{"formula": "Ba₂Zn₂O₂TeSe", "sg": "P3m1", "xc": "r²SCAN", "nearest-neighbour Zn–O distance [Å]": 1.89, "nearest-neighbour Ba–O distance [Å]": 2.56, "nearest-neighbour Zn–Se distance [Å]": 2.59, "nearest-neighbour Zn–Te distance [Å]": 2.67}
{"formula": "barium scandium molybdenum oxide (Ba₃Sc₂MoO₉)", "sg": "P3̄m1", "xc": "r²SCAN", "phonon contribution to the Helmholtz free energy (T = 50 K) [meV/atom]": 56, "phonon contribution to the Helmholtz free energy (T = 100 K) [meV/atom]": 54, "phonon contribution to the Helmholtz free energy (T = 200 K) [meV/atom]": 43, "phonon contribution to the Helmholtz free energy (T = 298 K) [meV/atom]": 23, "phonon contribution to the Helmholtz free energy (T = 600 K) [meV/atom]": -76, "phonon contribution to the Helmholtz free energy (T = 1000 K) [meV/atom]": -264}